uncovered Mo(110) surface, reaction NMe2* → MeN=CH2* + H* (ligand's decomposition on a metal; following HNMe2 → NMe2* + H), surface cell area 1.12 nm² by r2SCAN+rVV10 => TS bond length of the C–H bond that is cleaved 1.47 Å, lower bound on the TS imaginary frequency 1053 cm-1
Ga2O3 with an amorphous structure, O atom (bonded to 3 Ga; 2.92 Å from the defect) at an O vacancy (charge 0; the missing O was bonded to 3 Ga; nearest metals Ga at 1.1 Å, Ga at 1.7 Å, Ga at 2.6 Å, Ga at 3.1 Å and Ga at 3.5 Å) by r²SCAN (remark: not checked against measurements; a learned potential made the glass; with the core hole its sign may differ) => initial-state ΔBE(O 1s) vs. the O mean in the defect-free film 0.41 eV, defect-induced initial-state shift in the O 1s binding energy of the same atom 0.20 eV
gas-phase DEA channel SiH(OH) + e⁻ → SiH + OH⁻ by r2SCAN-D4//ωB97X-D3(BJ) (remark: not checked against measurements) => reaction threshold energy from thermochemistry at 0 K 3.37 eV
rhodium (Fm-3m), step along [010] on the (100) surface, Rh atom coordinated by 11 atoms within 3.20 Å, non-reconstructed (501) vicinal with single-height steps separating terraces of width 9.4 Å by PBEsol => displacement u_⊥ from the bulk lattice site (normal to the vicinal plane, positive outwards) 0.03 Å, average change from bulk in the lengths of bonds to neighboring atoms -0.8 %, occupied d-band center relative to the Fermi level -3.00 eV
clean GaN(0001) with N adatoms, reaction 2 N (adatoms) → N2(g) (desorption of a group V dimer) at two adatoms in neighbouring hollows (bare N and bare N), not counting the cost of moving one adatom there from the 2×2 pattern, 1.05 nm² cell by r2SCAN+rVV10 => difference in zero-point energy between the separated products and the reactant state (products minus reactant) -0.08 eV
AbC AcB-stacked antiparallel bilayer SnSe2, ε_xx = ε_yy = +2%, atomic planes listed from the bottom, A/B/C for anions and a/b/c for cations by HSE06-D3(BJ) on r2SCAN+rVV10 geometries (remark: not checked against measurements) => out-of-plane potential difference (top minus bottom, in vacuum) 21.2 mV
otherwise H-covered Si(001)-2×1 with unrebonded SB steps, reaction CH3* + H* → CH4(g) (recombinative desorption) at two neighbouring atoms of a step's edge (Si-CH3 and Ge-H), 4.73 nm² cell by transition-state theory on HSE06-D3(BJ)//r2SCAN+rVV10 with a CCSD(T) cluster correction (remark: r2SCAN+rVV10 missed its lab check on barriers; a spin crossing wasn't calculated; a state with two lone dangling bonds may have a lower, spin-polarized form) => log10[k(400 °C)/s⁻¹] -8.9, log10[k(600 °C)/s⁻¹] -3.9, log10[k(800 °C)/s⁻¹] -0.7, log10[k(1000 °C)/s⁻¹] 1.5
free-standing ML InSe containing one (CH)_Se center by rev-vdW-DF2 (remark: such values missed their lab check) => (+1/0) donor level above the valence band 0.01 eV, (+1/0) donor level below the conduction band 1.45 eV, position of the +1/0 defect transition level relative to E_vac -6.14 eV, (0/-1) acceptor level above the valence band 0.51 eV, (0/-1) acceptor level below the conduction band 0.95 eV, position of the 0/-1 defect transition level relative to E_vac -5.64 eV
amorphous SiO2 with 4.1 OH per nm², reaction [C2H3O2]* + MoCl5 → Cl* + [C2H3O2]MoCl4 at a full inhibitor layer of acetic acid (bound by AcOH + OH* → C2H3O2* + H2O; 3.4 per nm²), less one molecule per cell,, 1.45 nm² cell by r2SCAN+rVV10 (remark: an unconfirmed saddle; one patch of a glass that a learned potential made; the slab has a lower form) => TS bond length of the reacting Mo–O pair 2.36 Å, TS bond length of the reacting Cl–Si pair 2.44 Å, TS bond length of the reacting Mo–Cl pair 2.57 Å, TS bond length of the reacting O–Si pair 1.88 Å
AlN(10-10) with all Al on-top sites singly occupied by NH2 and all N on-top sites by H, gain peak (mostly the antisymmetric deformation of CH3 bonded to C) in the infrared difference spectrum (after less before, reacting groups only, field normal to the surface, 20 cm-1 line width) of the step N-H* + Hf(NEtMe)4 → N-Hf(NEtMe)3* + HNEtMe, 0.9 nm² supercell by r2SCAN+rVV10 (remark: noisy force constants; the product may have lower forms) => ω_harm 1471 cm-1
amorphous multicomponent oxide with In, Ga and Zn cations in a mole ratio of 10:1:1, random atom, no defects by HSE06 ΔSCF on r2SCAN geometries (remark: not checked against measurements; a learned potential made the glass) => site-to-site variation (1σ) in the Zn 2p core-level shift across 8 sites 0.22 eV, mean Zn 2p binding energy of the 5 sites bound to 4 O minus that of all Zn atoms in the defect-free film 0.05 eV, mean Zn 2p binding energy of the 3 sites bound to 5 O minus that of all Zn atoms in the defect-free film -0.06 eV
NiCl2 (bulk) (R-3m), etch reaction NiCl2(s) + 2 C2H6(g) → Ni(C2H5)2(g) + 2 HCl(g) by RPBE//r2SCAN+rVV10 (remark: only r2SCAN+rVV10 has a lab check's verdict) => overall energy of reaction per atom etched 3.71 eV
W-substituted InGaZnO4 (R3m, 25% of the Zn sublattice, 3.1×10²¹ cm⁻³), Ga and Zn ordered into separate layers, periodic C_1h impurity centers in the neutral charge state, lattice vectors from r2SCAN before doping, SOC off by TASK on r2SCAN geometries (remark: not checked against measurements; another form is close in energy, and other methods may prefer it; its carriers are neither clearly free nor bound; the valence band edge is ill-defined) => calculated average energy above E_v of the dopant-induced gap band in the majority-spin channel 2.46 eV, calculated lowest energy of the dopant-induced majority-spin band in the gap, referenced to the top of the valence band 2.05 eV, calculated energy above E_v of the top of the majority-spin impurity band in the band gap 2.70 eV, filling fraction of the dopant-induced majority-spin band in the gap 100 %, degree of localisation on W of the majority-spin impurity band in the gap 73 %, percentage of the dopant-induced majority-spin band in the gap residing on the atoms next to tungsten 14 %
the gas-phase dissociative electron attachment e⁻ + PdOF → PdO⁻ + F by ωB97M-V//ωB97X-D3(BJ) (remark: not checked against measurements) => reaction threshold energy from thermochemistry at 0 K 2.20 eV
the gas-phase dissociation SiMe3I → SiMe3 + I by CCSD(T)//ωB97X-D3(BJ) (remark: not checked against measurements) => BDE(0 K) 3.47 eV
perovskite SrTiO3 with 1 Ca for Ti and 1 O vacancy in 4 formula units, lowest arrangement found, stress-free, space group Cm, pseudocubic axes a ≤ b ≤ c by LDA (remark: not checked against measurements; the perovskite cell is partly reconstructed) => a-axis lattice constant 3.851 Å, length of lattice vector b 3.862 Å, cell parameter along the c axis 4.117 Å, formula unit volume V_fu 61.20 Å³, avg. ∠M–X–M (X = anion linking MX₆ octahedra) 160.2 °, max(abs(α − 90°), abs(β − 90°), abs(γ − 90°)) 1.8 °
amorphous multicomponent oxide with In, Ga and Zn cations in a mole ratio of 2:1:3, O atom (bonded to 1 Ga and 3 Zn; 2.43 Å from the defect) at interstitial H (charge -1; as H on metal; nearest metals Ga at 1.7 Å, Zn at 2.0 Å, Zn at 2.4 Å, Zn at 2.8 Å and Zn at 3.2 Å) by r²SCAN (remark: such values missed their lab check; a learned potential made the glass; usually not the lowest form at this charge; the sign means little, as η is near 1) => C_Q(¹⁷O) 2.74 MHz, quadrupole asymmetry parameter η 0.90
interstitial H near the interface of nitrided SiO2 on 4H-SiC(11-20), 5.5 Å inside a-SiO2 from interface 1, coordinated by 1 O (q = +1) or 1 Si (q = -1) by r²SCAN (remark: one site in one model; its depth differs with its charge; the same calculation in HSE06 missed its lab check) => effective correlation energy U (negative for negative-U behavior), charge state 0 -1.25 eV
vacant Si site near the boundary between Si3N4 and a Si(001) substrate, depth 3.8 Å in Si (interface 2), site coordinated by 4 Si by TASK (remark: one site in one model; one charge is only metastable; includes a wider rearrangement of the stack; the same calculation in HSE06 missed its lab check) => trap energy E_T − E_V for the -1/-2 transition, referenced to the Si valence band 1.17 eV
CH2CHCCH* on Ru(10-15) by detailed balance with unit sticking on optB88-vdW//rev-vdW-DF2 (remark: the same calculation in rev-vdW-DF2 missed its lab check on binding energies) => log10 of the desorption rate constant in s⁻¹ at 200 °C -23.0, log10 of the desorption rate constant in s⁻¹ at 300 °C -15.7, log10 of the desorption rate constant in s⁻¹ at 400 °C -10.6
β-Si3N4(0001) with 6.0 OH and 6.0 NH per nm², carrying the product of O-H* + Ru(EtCp)2 → O-Ru(EtCp)* + EtCpH, reaction Ru(EtCp)* + H2 → RuH* + EtCpH, 1.50 nm² surface unit cell by rev-vdW-DF2//r2SCAN+rVV10 (remark: not checked against measurements; the slab has a lower form) => reaction energy from the separated reactants to the adsorbed products 0.13 eV, ΔE_rxn (separated reactants → separated products, surface annealed) 3.52 eV
gallium (Cmce), cell edges ordered a < c < b by RPBE + Boltzmann transport with electron-phonon scattering (remark: the same calculation in r2SCAN missed its lab check on Hall coefficients for a constant mean free path; so anisotropic that a polycrystal's value can lie far from the mean) => ordinary low-field Hall coefficient R_H for B ∥ a at 295 K (negative for electrons) -12.2 ×10⁻¹⁰ m³/C, ordinary low-field Hall coefficient R_H for B ∥ b at 295 K (negative for electrons) -0.329 ×10⁻¹⁰ m³/C, initial slope dρ_H/dB of the ordinary Hall resistivity at 295 K for B ∥ c (negative if electron-like) -0.680 ×10⁻¹⁰ m³/C, low-field ordinary Hall constant at 295 K, averaged over field directions (positive if hole-like) -4.40 ×10⁻¹⁰ m³/C, phonon-limited Hall mobility at 295 K from direction-averaged transport coefficients 25 cm²/(V s)
Ru(cyclo[C(CHCH3)CHCHCHCH])(EtCp) adsorbed on Al-terminated RuAl(100) by rev-vdW-DF2 (remark: this method missed its lab check; a bond is so stretched that an adsorbate may be little more than its pieces) => formation energy (reference species: Ru(s), CH4(g), H2(g)) 12.61 eV
organosilica glass (SiCOH) with Si:CH3 = 3:2 (model composition Si27C18O45H54), reaction Si-O + HCl → Si-Cl + H-O of one molecule with one Si-O bond, representative scissile bond of 1.62 Å, attacked Si center bearing 3 O and 1 C, departing O 2-fold coordinated by Si with a bond angle of 150° by rev-vdW-DF2 on r2SCAN+rVV10 geometries (remark: barely checked against measurements; the glass is a bond-switching model; probably about 0.2 eV too low, to judge by coupled cluster on molecules) => relative TS energy ΔE_TS (w.r.t. the gas-phase reactant and guest-free glass) 1.25 eV, E_a (from the molecule's lowest state next to the bond) 1.61 eV